DFT results

| crystal | symmetry | theory | result |
|---|---|---|---|
| NbBr$_2$F$_2$ | Immm | r2SCAN+rVV10 | density of states effective mass for electrons 6.0 m_e; effective conduction band density of states (300 K) 3.7e+20 per cm³; CB1–CB2 separation 0.21 eV; m$_h$ 4.9 m_e; valence-band density-of-states effective mass 10 m_e; valence band effective density of states N$_v$ at 300 K 8.4e+20 per cm³ |
| pseudobrookite-type Sc$_2$TiO$_5$ | - | DFT-r2SCAN | density of states effective mass for electrons 8.9 m_e; effective conduction band density of states (300 K) 6.6e+20 per cm³; CB1–CB2 separation 0.00 eV; m$_h$ 1.6 m_e; valence-band density-of-states effective mass 2.7 m_e; valence band effective density of states N$_v$ at 300 K 1.1e+20 per cm³ |
| Na$_2$MgThTe$_4$ | P2/m | r2SCAN+rVV10 | density of states effective mass for electrons 1.2 m_e; effective conduction band density of states (300 K) 3.3e+19 per cm³; CB1–CB2 separation 1.00 eV; m$_h$ 0.89 m_e; valence-band density-of-states effective mass 1.8 m_e; valence band effective density of states N$_v$ at 300 K 6e+19 per cm³ |
| Cs$_2$Li$_2$ZrTe$_4$ | C222 | r2SCAN+rVV10 | density of states effective mass for electrons 2.2 m_e; effective conduction band density of states (300 K) 8e+19 per cm³; CB1–CB2 separation 0.09 eV; m$_h$ 0.78 m_e; valence-band density-of-states effective mass 0.76 m_e; valence band effective density of states N$_v$ at 300 K 1.7e+19 per cm³ |
| CeCuNTe | P4/nmm | DFT-r2SCAN | density of states effective mass for electrons 17 m_e; effective conduction band density of states (300 K) 1.7e+21 per cm³; CB1–CB2 separation 0.00 eV; m$_h$ 0.56 m_e; valence-band density-of-states effective mass 1.2 m_e; valence band effective density of states N$_v$ at 300 K 3.4e+19 per cm³ |
| CsRb$_2$Ge$_2$Cl$_7$ | C2/m | r2SCAN+rVV10 | density of states effective mass for electrons 1.1 m_e; effective conduction band density of states (300 K) 2.8e+19 per cm³; CB1–CB2 separation 0.00 eV; m$_h$ 0.32 m_e; valence-band density-of-states effective mass 0.60 m_e; valence band effective density of states N$_v$ at 300 K 1.2e+19 per cm³ |
| Cs2HgPdF6 | I4/mmm | DFT-r2SCAN | density of states effective mass for electrons 2.6 m_e; effective conduction band density of states (300 K) 1.1e+20 per cm³; CB1–CB2 separation 1.96 eV; m$_h$ 3.8 m_e; valence-band density-of-states effective mass 4.7 m_e; valence band effective density of states N$_v$ at 300 K 2.6e+20 per cm³ |
| C11H14N2O3 | P1 | r2SCAN+rVV10 | density of states effective mass for electrons 10 m_e; effective conduction band density of states (300 K) 8.1e+20 per cm³; CB1–CB2 separation 0.10 eV; m$_h$ 4.0 m_e; valence-band density-of-states effective mass 5.3 m_e; valence band effective density of states N$_v$ at 300 K 3.1e+20 per cm³ |
| CsCu$_2$SnCl$_8$ | P-1 | r2SCAN+rVV10 | density of states effective mass for electrons 13 m_e; effective conduction band density of states (300 K) 1.1e+21 per cm³; energy distance to the next-lowest conduction band with the same spin orientation 1.35 eV; m$_h$ 3.8 m_e; valence-band density-of-states effective mass 6.1 m_e; valence band effective density of states N$_v$ at 300 K 3.8e+20 per cm³ |
| NaAgCrCl$_6$ | C2 | r2SCAN+U | density of states effective mass for electrons 16 m_e; effective conduction band density of states (300 K) 1.5e+21 per cm³; energy distance to the next-lowest conduction band with the same spin orientation 0.00 eV; m$_h$ 22 m_e; valence-band density-of-states effective mass 11 m_e; valence band effective density of states N$_v$ at 300 K 8.8e+20 per cm³ |
| KCoC$_4$O$_4$ | C2/c | DFT-r2SCAN | density of states effective mass for electrons 9.4 m_e; effective conduction band density of states (300 K) 7.2e+20 per cm³; CB1–CB2 separation 0.00 eV; m$_h$ 21 m_e; valence-band density-of-states effective mass 16 m_e; valence band effective density of states N$_v$ at 300 K 1.6e+21 per cm³ |
| KTiVF6 | C2/c | r2SCAN+U | density of states effective mass for electrons 45 m_e; effective conduction band density of states (300 K) 7.5e+21 per cm³; energy distance to the next-lowest conduction band with the same spin orientation 0.00 eV; valence-band density-of-states effective mass 34 m_e; valence band effective density of states N$_v$ at 300 K 5e+21 per cm³; splitting between the top valence band and the next same-spin band 0.00 eV |
| (H$_3$O)Cl·H$_2$O | P2$_1$/c | r2SCAN+rVV10 | density of states effective mass for electrons 0.44 m_e; effective conduction band density of states (300 K) 7.3e+18 per cm³; CB1–CB2 separation 1.15 eV; m$_h$ 3.3 m_e; valence-band density-of-states effective mass 5.8 m_e; valence band effective density of states N$_v$ at 300 K 3.5e+20 per cm³ |
| Na$_3$BaSr$_2$Sb$_2$As | Amm2 | r2SCAN+rVV10 | density of states effective mass for electrons 0.42 m_e; effective conduction band density of states (300 K) 6.9e+18 per cm³; CB1–CB2 separation 0.16 eV; m$_h$ 0.40 m_e; valence-band density-of-states effective mass 0.68 m_e; valence band effective density of states N$_v$ at 300 K 1.4e+19 per cm³ |
| SrTcO3 | Imma | DFT-r2SCAN | density of states effective mass for electrons 2.7 m_e; effective conduction band density of states (300 K) 1.1e+20 per cm³; energy distance to the next-lowest conduction band with the same spin orientation 0.17 eV; m$_h$ 2.1 m_e; valence-band density-of-states effective mass 6.1 m_e; valence band effective density of states N$_v$ at 300 K 3.8e+20 per cm³ |
| SrCrIrO6 | P312 | DFT-r2SCAN | density of states effective mass for electrons 4.5 m_e; effective conduction band density of states (300 K) 2.4e+20 per cm³; energy distance to the next-lowest conduction band with the same spin orientation 0.00 eV; m$_h$ 4.5 m_e; valence-band density-of-states effective mass 4.7 m_e; valence band effective density of states N$_v$ at 300 K 2.6e+20 per cm³ |
| Cu$_2$(AsO$_4$)Cl | P2$_1$/m | DFT-r2SCAN | density of states effective mass for electrons 8.5 m_e; effective conduction band density of states (300 K) 6.2e+20 per cm³; energy distance to the next-lowest conduction band with the same spin orientation 0.00 eV; m$_h$ 1.8 m_e; valence-band density-of-states effective mass 4.2 m_e; valence band effective density of states N$_v$ at 300 K 2.2e+20 per cm³ |
| C$_{24}$H$_{37}$AuCl$_4$O$_{10}$ | P-1 | r2SCAN+rVV10 | density of states effective mass for electrons 1.9 m_e; effective conduction band density of states (300 K) 6.5e+19 per cm³; CB1–CB2 separation 3.64 eV; m$_h$ 24 m_e; valence-band density-of-states effective mass 11 m_e; valence band effective density of states N$_v$ at 300 K 9.8e+20 per cm³ |
| C$_{16}$H$_{18}$O$_3$ | P2$_1$ | r2SCAN+rVV10 | density of states effective mass for electrons 4.1 m_e; effective conduction band density of states (300 K) 2.1e+20 per cm³; CB1–CB2 separation 0.01 eV; m$_h$ 6.4 m_e; valence-band density-of-states effective mass 9.7 m_e; valence band effective density of states N$_v$ at 300 K 7.6e+20 per cm³ |
| NaPdSnO4 | Imma | DFT-r2SCAN | density of states effective mass for electrons 2.1 m_e; effective conduction band density of states (300 K) 7.6e+19 per cm³; energy distance to the next-lowest conduction band with the same spin orientation 0.00 eV; m$_h$ 6.9 m_e; valence-band density-of-states effective mass 7.7 m_e; valence band effective density of states N$_v$ at 300 K 5.3e+20 per cm³ |
| Ca3CoN3 | P63/m | DFT-r2SCAN | density of states effective mass for electrons 13 m_e; effective conduction band density of states (300 K) 1.1e+21 per cm³; energy distance to the next-lowest conduction band with the same spin orientation 0.00 eV; m$_h$ 11 m_e; valence-band density-of-states effective mass 12 m_e; valence band effective density of states N$_v$ at 300 K 1e+21 per cm³ |
| BaYAuSe$_3$ | Cmcm | r2SCAN+rVV10 | density of states effective mass for electrons 1.1 m_e; effective conduction band density of states (300 K) 3e+19 per cm³; CB1–CB2 separation 0.05 eV; m$_h$ 0.60 m_e; valence-band density-of-states effective mass 0.69 m_e; valence band effective density of states N$_v$ at 300 K 1.4e+19 per cm³ |
| K$_3$GeO$_3$(NH$_2$) | P-1 | DFT-r2SCAN | density of states effective mass for electrons 0.45 m_e; effective conduction band density of states (300 K) 7.5e+18 per cm³; CB1–CB2 separation 2.25 eV; m$_h$ 31 m_e; valence-band density-of-states effective mass 16 m_e; valence band effective density of states N$_v$ at 300 K 1.7e+21 per cm³ |
| KCa(NH2)3 | P21/c | DFT-r2SCAN | density of states effective mass for electrons 0.48 m_e; effective conduction band density of states (300 K) 8.4e+18 per cm³; CB1–CB2 separation 0.97 eV; m$_h$ 2.2 m_e; valence-band density-of-states effective mass 3.7 m_e; valence band effective density of states N$_v$ at 300 K 1.8e+20 per cm³ |